Computed values

At the DFT (PBE) level, Fe$_2$TiZrH$_2$ (Amm2, no. 38) shows a volume of 10.5 Å³ per atom.
According to SevenNet-0 (machine-learned potential), Ti$_2$RuBiO$_6$ (R3, no. 146) has a volume of 11.7 Å³ per atom.